Simulation summary

With WC, we obtain for tetragonal zircon bismuth vanadate in I41/amd, no. 141 (-1.6% (001) biaxial strain) a calculated band gap of 2.33 eV.